Task: estimate the r2SCAN result for the (11-1) face of Pb2TiOF6 (space group P1, triclinic).
Answer: surface energy 0.38 J m⁻²

Q: What does r2SCAN give for the (100) face of ThRuTe (space group F-43m, cubic)?
A: The surface energy is 0.93 J m⁻².

Task: estimate the r2SCAN result for the (20-1) face of LiRuO2 (space group C2/m, monoclinic).
Answer: surface energy 1.30 J m⁻²

Q: What does r²SCAN+rVV10 give for the (001) surface of ZnBe4Se4S (space group P21)?
A: The surface energy is 0.62 J m⁻².

Q: What does r2SCAN give for the (131) face of Sc2Hf3P6 (space group C2/m, monoclinic)?
A: The surface energy is 0.86 J m⁻².

Q: What does r²SCAN+D4 give for the (01-14) surface of Ga2GeS2 (space group P-3m1) (remark: perhaps lowered by a distortion)?
A: The surface energy is 0.78 J m⁻².

Task: estimate the r2SCAN result for the (113) face of RhIrP (space group P4_2/mmc, tetragonal).
Answer: surface energy 2.09 J m⁻²

Task: estimate the r²SCAN+rVV10 result for the (110) face of Cs5RbPtTe2 (space group Pm, monoclinic).
Answer: surface energy 0.28 J m⁻²

Task: estimate the r2SCAN result for the (11-20) surface of Fe4AlSi3 (space group R3).
Answer: surface energy 2.12 J m⁻²

Task: estimate the r2SCAN result for the (01-12) surface of WO3 (space group R3c) (remark: may be polar).
Answer: surface energy 2.48 J m⁻²

Q: What does r2SCAN give for the (11-23) face of Ta4PtZn2 (space group P6_222, hexagonal)?
A: The surface energy is 2.43 J m⁻².

Task: estimate the r2SCAN result for the (010) face of BiAs3O9 (space group Cc, monoclinic).
Answer: surface energy 0.73 J m⁻²

Task: estimate the r2SCAN result for the (102) surface of ZnIn2SnP4 (space group I-42m).
Answer: surface energy 0.78 J m⁻²

Task: estimate the r2SCAN result for the (11-23) face of ScNi4Si (space group P6_3/mmc, hexagonal) (NM calculation).
Answer: surface energy 2.02 J m⁻²

Q: What does r2SCAN give for the (0001) face of hexagonal WSi2 (space group P6_222, hexagonal)?
A: The surface energy is 2.03 J m⁻².

Q: What does r²SCAN+rVV10 give for the (001) surface of MgAlTe2I (space group I-42d)?
A: The surface energy is 0.47 J m⁻².